Calculated properties

[r2SCAN+rVV10] VCs6As4 (P63mc): As 4p orbital occupancy per atom = 4.3, As 4p-band center vs. EF (occupied states) = -1.20 eV
[r²SCAN] Gd2Pd2In (P4/mbm): In 5s orbital occupancy per atom = 1.2, In 5s-band center vs. EF (occupied states) = -5.61 eV, In 5p orbital occupancy per atom = 2.2, In 5p-band center vs. EF (occupied states) = -2.09 eV
[r²SCAN] Nb5Ta4Ti (P4/mmm): Ti 3d orbital occupancy per atom = 2.8, Ti 3d-band center vs. EF (occupied states) = -1.18 eV, Ta 5d orbital occupancy per atom = 4.0, Ta 5d-band center vs. EF (occupied states) = -1.66 eV, Nb 4d orbital occupancy per atom = 4.3, Nb 4d-band center vs. EF (occupied states) = -1.68 eV
[r²SCAN] MgPd3B (Cc): Pd 4d orbital occupancy per atom = 9.3, Pd 4d-band center vs. EF (occupied states) = -3.47 eV, B 2p orbital occupancy per atom = 2.5, B 2p-band center vs. EF (occupied states) = -4.53 eV
[r²SCAN] Zn2FeMn (Cmmm): Mn 3d orbital occupancy per atom = 5.9, Mn 3d-band center vs. EF (occupied states) = -2.53 eV, Fe 3d orbital occupancy per atom = 6.9, Fe 3d-band center vs. EF (occupied states) = -2.43 eV, Zn 3d orbital occupancy per atom = 10, Zn 3d-band center vs. EF (occupied states) = -7.52 eV
[r²SCAN] GaRu5Nb2B2 (P4/mbm): Nb 4d orbital occupancy per atom = 3.9, Nb 4d-band center vs. EF (occupied states) = -2.84 eV, Ru 4d orbital occupancy per atom = 7.3, Ru 4d-band center vs. EF (occupied states) = -2.87 eV, Ga 4s orbital occupancy per atom = 1.0, Ga 4s-band center vs. EF (occupied states) = -7.41 eV
[r²SCAN] antiperovskite SnCa3O: Sn 5s orbital occupancy per atom = 1.7, occupied Sn 5s band center relative to the valence band maximum = -7.19 eV, Sn 5p orbital occupancy per atom = 4.5, occupied Sn 5p band center relative to the valence band maximum = -1.69 eV, O 2p orbital occupancy per atom = 5.4, occupied O 2p band center relative to the valence band maximum = -4.95 eV
[r2SCAN+rVV10] RbK2IBr4 (C2/c): Br 4p orbital occupancy per atom = 5.6, occupied Br 4p band center relative to the valence band maximum = -1.54 eV